Calculated properties

crystal & case & method & remark & electron affinity [eV] \\
\hline
TlLuAsCl & two-dimensional crystal & r2SCAN+D4 & doubtful & 2.98 \\
Sn₂TiS₆ & two-dimensional crystal & PW91 & - & 5.81 \\
GeSb2SeTe3 & sheet, -1.5% biaxial strain in its plane & GGA-PBEsol & doubtful & 4.51 \\
GeBi₂Te₄ & two-dimensional crystal, uniaxial strain of +1% in the sheet plane, transverse to the shortest primitive vector & revPBE & doubtful & 4.31 \\
SnPtSe4 & sheet & DFT-LDA & - & 4.89 \\
GeBiSbSe₄ & two-dimensional crystal & MS2 & - & 4.76 \\
BiScSTe2 & sheet, +2% biaxial strain in its plane & r2SCAN meta-GGA & doubtful & 5.27 \\
Sb₂Te₃ (diantimony tritelluride) & two-dimensional crystal & GGA-PBEsol & - & 4.27 \\
ordered W₀.₅Mo₀.₅S₂ & two-dimensional crystal, uniaxial strain of +2% in the sheet plane, transverse to the shortest primitive vector & GGA-PBE & - & 4.13 \\
PbSe (lead monoselenide) & two-dimensional crystal, uniaxial strain of +1% in the sheet plane, transverse to the shortest primitive vector & GGA-PBEsol & - & 3.36 \\
InGaSe2 & sheet & GGA-PBE & doubtful & 4.56 \\
HfTiS2Se2 & sheet, +1.6% uniaxial strain along a shortest lattice vector & r2SCAN meta-GGA & - & 5.43 \\
Sb₂Te₂Se & two-dimensional crystal, in-plane εxx = εyy = +4% & GGA-PBE & - & 4.46 \\
LiAlI₄ (lithium aluminum iodide) & two-dimensional crystal & GGA-PBE & - & 4.30 \\
SnHfS₄ & two-dimensional crystal & PBEsol+SOC & - & 6.27 \\
MoCrO₆ & two-dimensional crystal, in-plane εxx = εyy = -1% & rSCAN & doubtful & 7.64 \\
CdTiCl6 & sheet, +2.4% biaxial strain in its plane & GGA-PBE & - & 5.97 \\
ordered SnS₁.₂₅Se₀.₇₅ & two-dimensional crystal, in-plane εxx = εyy = +2.4% & GGA-PBEsol & doubtful & 5.31 \\
Ga2TeSe & sheet, +0.5% biaxial strain in its plane & HSE06 hybrid DFT & doubtful & 4.14 \\
CaH₄ZnO₄ & two-dimensional crystal, in-plane εxx = εyy = -0.5% & WC & - & 1.42 \\
InBiSe₃ & two-dimensional crystal, in-plane εxx = εyy = +1.5% & HSE06 hybrid DFT & doubtful & 4.56 \\
ZnO (zinc monoxide) & two-dimensional crystal & revPBE & - & 2.62 \\
BiAs₅Se₂Te₇ & two-dimensional crystal & HSE06 hybrid DFT & - & 4.42 \\
TiSe₂ (titanium(IV) selenide) & two-dimensional crystal, constrained to the TiS₂ lattice & HSEsol & - & 5.38 \\
Mo2SeTe3 & sheet, -0.5% uniaxial strain along a shortest lattice vector & GGA-PBEsol & doubtful & 3.97 \\
WS2 & sheet & rVV10 & - & 4.04 \\
GeBiSbTe4 & sheet, +1% biaxial strain in its plane & GGA-PBEsol & doubtful & 4.44 \\
NbReS₂Te₂ & two-dimensional crystal & r2SCAN meta-GGA & doubtful & 3.56 \\
InSbTe3 & sheet & GGA-PBE & doubtful & 4.59 \\
CoCl₂ (cobaltous chloride) & two-dimensional crystal, in-plane εxx = εyy = +1.2% & r2SCAN meta-GGA & - & 5.38 \\
ordered SnS₁.₅Se₀.₅ & two-dimensional crystal & DFT-LDA & doubtful & 5.45 \\
WMoO6 & sheet, +1.6% biaxial strain in its plane & GGA-PBE & doubtful & 6.72 \\